Calculated properties

gas-phase dissociative electron attachment e⁻ + MeCHO → HCO⁻ + CH3, parent molecule: acetaldehyde
functional: PBE0-D3(BJ)//ωB97X-D3(BJ)
remark: not checked against measurements
minimum energy thermochemically required for the reaction at 0 K: 3.33 eV

N on Se's site in free-standing monolayer 2H-WSe2
functional: r²SCAN+rVV10
remark: a lower bound, as the guest's own compounds aren't counted; not checked against measurements
E^f(q = 0) at the W-rich limit, N chemical potential set by gaseous N2: 0.34 eV
E^f(q = 0) at the Se-rich limit, N chemical potential set by gaseous N2: 1.15 eV

tetragonal (P42/nmc) Hf0.5Zr0.5O2 with Te on 6.25% of the cation sites, stress-free, one quasi-random Hf15Zr15Te2O64 cell
functional: DFT (PBEsol)
remark: the same calculation in r2SCAN+rVV10 missed its lab check
energy difference from the polar Pca2_1 phase, E − E(Pca2_1): 63.1 meV per formula unit

monoclinic hafnium oxide, As-on-Hf substitution, charge 0, spin 1/2, about C1 symmetry, nucleus: O with 3 Hf at 2.13 to 2.23 Å and 1 As at 2.28 Å, 2.28 Å from the atom with the most spin
functional: r²SCAN on HSE06 geometries
remark: this charge is never the stable one; in a test radical the isotropic part was over 25% off the all-electron value
Fermi contact hyperfine coupling a_iso of ¹⁷O: -46.2 MHz
¹⁷O anisotropic hfi parameter (A∥ − a)/2: -20.3 MHz

wurtzite AlN alloyed with Y at 16.7% of the cation sites, (0001)-oriented film at -2% biaxial strain, single Al40Y8N48 special quasirandom structure, monodomain
functional: r²SCAN+rVV10
remark: not checked against measurements
piezoelectric stress coefficient e33: 1.37 C/m²
piezoelectric stress coefficient e31: -0.82 C/m²
piezoelectric stress coefficient e15: -0.57 C/m²
piezoelectric modulus e31,f of a laterally clamped film: -1.34 C/m²

indium zinc oxide (amorphous, 2 In per 1 Zn), In atom (neighbours O at 2.07, 2.07, 2.11, 2.16 and 2.36 Å; nearest metal Zn at 3.11 Å; 2.34 Å from the defect) at an O vacancy (charge +2; the missing O was bonded to 4 In; nearest metals In at 2.0 Å, In at 2.1 Å, In at 2.3 Å, In at 2.6 Å and In at 3.4 Å)
functional: HSE06 on r²SCAN geometries
remark: such values missed their lab check, which had only other elements; a learned potential made the glass
quadrupole coupling constant C_Q of ¹¹⁵In: -210 MHz
electric-field-gradient (EFG) asymmetry η: 0.56

SiHI2* → SiHI* + I* on the Mo/Si-terminated (110) surface of tetragonal MoSi2
functional: RPBE//rev-vdW-DF2
intrinsic activation energy of the surface step, from the adsorbed reactant: 0.23 eV

the reaction Ti(N(CH3)2)2Cl2* + AlCl3* → Ti(N(CH3)2)2Cl* + AlCl4* on Al-terminated γ-TiAl(110)
functional: optB88-vdW//rev-vdW-DF2
remark: this method puts whole depositions too far uphill
reaction energy relative to isolated adsorbed species, without coadsorbate interactions: 0.53 eV